Computed values

TaCrN2 (space group P4/mmm) by DFT-PBEsol -> a 3.028 Å, c-axis lattice parameter 4.225 Å, volumetric mass density 11.19 g/cm^3, average distance from each atom to its closest neighbor 2.112 Å, smallest first-neighbour distance of nitrogen 2.112 Å, d_max from N to its first coordination shell 2.141 Å